Computed values

Within r²SCAN, Ti substituting for Nb in A15 Nb3Sn (space group Pm-3n) (1 in 24) is found to have a cell parameter a of 5.301 Å and a lattice volume change on a per-atom basis of -0.200 %.
Within optPBE-vdW, the (100) surface of Ba2MgF6 (space group I4/mmm) (film thickness 8.0 Å) is found to have a theoretical band-gap energy of 5.45 eV.